DFT results

We ran rVV10 on trigonal HfVTi2S8 in P3m1 and found that its lowest ω_opt(Γ) (< 0 if imaginary) is -129.7 cm-1.